Computed values

Ta2MoPd (P4/mmm); PET-MAD-S 1.6 (machine-learned potential) (remark: without LO-TO splitting); highest optical phonon frequency at Γ 216 cm^-1
Cu3 Ga1 (Fm-3m); HISS; calculated electronic band gap 0.00 eV
NiCuAl (Imma); MACE-MPA-0 (machine-learned potential) (remark: without LO-TO splitting); highest optical phonon frequency at Γ 532 cm^-1
La1 Na1 O6 Sn2 (R3), on the lattice of NaLaTi2O6; HSE12s; calculated smallest direct gap 5.992 eV
As3 Ga2 In1 (Pmm2); r²SCAN; mean atomic volume 24.6 Å³ per atom
Ir1 O4 Ru1 (Cmmm); HSE12s; mean atomic volume 10.2 Å³ per atom
Hg4ZnS5 (I-4m2), +1% uniaxial strain along [100]; HSE; calculated electronic band gap 0.75 eV
Mo1 P2 (C2/m), at 9 GPa; r²SCAN; frequency of the lowest Γ-point optical mode (negative values denote imaginary frequencies) 193.5 cm^-1
Ag3Ge (Pm-3m); vdW-DF3-opt2; formation enthalpy 0.10 eV/atom
Ag1 As1 Cl6 K1 (C2); WC (remark: doubtful: the average over energy may be far from the value at the Fermi level itself, and can even change the other way); N(E) within ~0.2 eV of E_F 0.579 states/eV per atom
As7 B1 In6 (R3m); HSE; formation enthalpy -0.15 eV/atom
La1 Lu1 Nb2 O8 (Cm), -2% biaxial strain in the (001) plane; PET-MAD-S 1.6 (machine-learned potential); mean atomic volume 12.9 Å³ per atom
Ca1 Li1 S3 Y1 (C2/m); r²SCAN; formation enthalpy -2.22 eV/atom
Nb1 S2 Te2 Zr1 (Cm); r²SCAN; N(E) within ~0.2 eV of E_F 0.471 states/eV per atom
Ag1 Cu1 La1 (P4/nmm), on the lattice of MgLaCu; r²SCAN; N(E) within ~0.2 eV of E_F 0.810 states/eV per atom; unscreened plasma energy averaged over polarisation directions 4.164 eV; free-carrier plasma energy in the ab plane 4.685 eV; ω_p ∥ c 2.847 eV; (ρλ)_avg over directions 13.04 10⁻¹⁶ Ω m²; basal-plane ρλ 10.32 10⁻¹⁶ Ω m²
CdThBr6 (C2/m); HSE06+D3(BJ); K_0 20 GPa
NbNi (Pmma); GGA-PBEsol; mean atomic volume 13.8 Å³ per atom
Heusler MnRh2Ge (Fm-3m); HSE (remark: without LO-TO splitting); highest optical phonon frequency at Γ 255 cm^-1
Au4 Ca1 Sb2 (R-3m); HSE; K_0 61 GPa
Mn1 Ni5 (P-6m2); GGA-PBEsol; elastic stiffness constant C13 142.0 GPa; elastic stiffness constant C33 418.7 GPa; elastic stiffness constant C44 74.87 GPa; maximum spin magnetic moment on a single atom 0.668 Bohr magnetons; VRH Poisson's ratio 0.323; aggregate compressional wave velocity V_P 6.278 km/s
BaCdAsH (P4/nmm); r²SCAN; Hill-averaged shear modulus G_H 25.19 GPa; polycrystalline Young's modulus (Hill) 62.46 GPa; elastic stiffness constant C11 97.85 GPa; elastic stiffness constant C12 17.75 GPa; elastic stiffness constant C13 27.15 GPa
Ge3 O4 (P21/c); HSE; calculated electronic band gap 3.24 eV
Cd2MgSeTe2 (Cm); GGA-PBEsol; hole effective mass (harmonic mean over directions) 0.238 m_0; Hill-averaged shear modulus G_H 13.68 GPa; polycrystalline Young's modulus (Hill) 37.07 GPa; VRH Poisson's ratio 0.355; aggregate compressional wave velocity V_P 3.450 km/s
beta-MoGe2 (I4/mmm); HSE; frequency of the lowest Γ-point optical mode (negative values denote imaginary frequencies) 190.2 cm^-1